First-principles data

Task: estimate the HSE06 on r2SCAN geometries result for an O atom (bonded to 2 In and 1 Ga; 3.71 Å from the defect) at interstitial H (charge +1; as a hydroxyl; nearest metals Zn at 2.2 Å, Ga at 2.4 Å, Zn at 2.6 Å, Zn at 2.7 Å and In at 2.7 Å) in amorphous InGaZnO$_4$ cooled from the melt at 270 K/ps (remark: such values missed their lab check; a learned potential made the glass).
Answer: C_Q(¹⁷O) 4.89 MHz